Calculated properties

Q: What does r2SCAN+rVV10 give for disilver telluride (Ag2Te) (P42_12)?
A: The average atomic basin volume of silver from Bader analysis is 21.1 Å3 and the average atomic basin volume of tellurium from Bader analysis is 33.7 Å3.